r²SCAN+SOC gives Bi substituting for Sc (15-fold site) in Sc5Si3 in P63/mcm (1 in 20) (remark: doubtful: it includes the strain energy of another functional's geometry) a substitutional energy of 2.15 eV.
r²SCAN predicts that a (001)-oriented surface of rhenium ditelluride in Pa-3, No. 205 (thickness t = 9.8 Å) has a surface energy per unit area of 0.61 J m-2.
r²SCAN gives a neutral zinc antisite on the tin site in PtCuZn3Sn2 in P6_3/mmc, No. 194 (42-atom simulation cell) a mean density of states in a window of roughly ±0.4 eV centred on EF of 0.243 states/eV per atom.
HSE gives ordered Sc0.875Al0.125N in Pmmm, No. 47 a calculated widest band gap in the vicinity of the Fermi level of 1.076 eV and a calculated energy separation between the highest filled and lowest empty states of 1.076 eV.